Computed values

At the r2SCAN level, the (110) surface plane of Heusler MnNi₂Sb (4.2 Å film) (remark: doubtful: it includes the strain energy of another functional's geometry) shows an E_surf of 0.98 J/m². At the PET-OMAD-S (machine-learned potential) level, the (110) surface of SnS in Pnma (5.6 Å film) shows an E_surf of 0.54 J/m². According to PBEsol, the (010) surface of LiInF4 in Pbcn (5.9 Å film) has an E_surf of 0.41 J/m². At the r2SCAN level, the (110) surface plane of BaHg in Pm3̄m, no. 221 (11.6 Å film) (remark: doubtful: it includes the strain energy of another functional's geometry) shows an E_surf of 0.46 J/m². At the MACE-MPA-0 (machine-learned potential) level, the (101̄0) surface plane of manganese bismuth (MnBi) in P6₃/mmc, no. 194 (3.7 Å film) shows an E_surf of 0.62 J/m². At the PBE level, the (100) surface plane of As₂Ga₃Sb in I4̄m2, no. 119 (8.2 Å film) (remark: doubtful: it includes the strain energy of another functional's geometry) shows an E_surf of 0.51 J/m². According to PBE, the (112̄0) surface plane of AlGaN₂ in P3m1, no. 156 (9.5 Å film) has an E_surf of 1.89 J/m². At the rigid-ion Morse (force field) level, the (001) surface plane of Mg₂O₃Zn in I4/mmm, no. 139 (19.0 Å film) shows an E_surf of 1.10 J/m².